the reaction W(Cp)* + H* → W* + CpH* on W(110) | rev-vdW-DF2 (remark: the saddle is only one stage's, and another may be higher; DFT didn't follow the whole path) | length of the breaking W-C bond in the transition state: 3.21 angstrom | TS C···H distance (bond formation): 1.15 angstrom | imaginary frequency of the transition state (magnitude, rigid slab): 124 cm-1 | net Bader charge of the adsorbate at the transition state: -1.12 e | ZPVE correction to the forward barrier height: -0.03 eV